Crystal & Space group & Method & Result \\
\hline
BiTeI & P3m1 & DFT (r2SCAN) & ordinary refractive index 3.471; n (E ∥ c) 2.709 \\
Sr3As4 & Fdd2 & r2SCAN and r2SCAN+rVV10 & refractive index for polarisation parallel to the a-axis 3.419; n_b 2.997; n (E ∥ c) 2.903 \\
Mg4Te3Se & R3m & DFT (r2SCAN) & ordinary refractive index 2.199; n (E ∥ c) 2.197 \\
ordered LiTa0.125Nb0.875O3 & R3 & DFT (r2SCAN) & ordinary refractive index 2.224; n (E ∥ c) 2.177 \\